{"formula": "a-InGaZnO₄ model prepared by cooling at 3 K/ps", "case": "In atom (bonded to 6 O; 3.84 Å from the defect) at an O vacancy holding two H (charge 0; as two H on metals; the missing O was bonded to 2 In and 1 Ga; nearest metals Ga at 1.9 Å, In at 2.0 Å, In at 2.5 Å, Zn at 3.1 Å and Ga at 3.4 Å)", "xc": "LAK on r2SCAN geometries", "remark": "such values missed their lab check, which had only other elements; a learned potential made the glass", "¹¹⁵In NQCC (C_Q) [MHz]": 158}